[HISS] Co2PtAl3 in P4/mmm, (110) surface, 7.9 Å film: computed band gap Eg = 0.00 eV
[BEEF-vdW] Mn₂PdPtTe₈ in C2/m (remark: doubtful: it includes the strain energy of another functional's geometry): formation energy from the elements = -0.20 eV per atom
[PBEsol] A15 Mo₃Sn, Ir-for-Sn substitution, 1 in 8: density of states within about 0.4 eV of the Fermi energy = 0.619 states/eV per atom
[r²SCAN] MgIn₂Se₄ in Fd-3m, neutral In vacancy, 28-atom cell, from the pure elements: formation enthalpy = 5.24 eV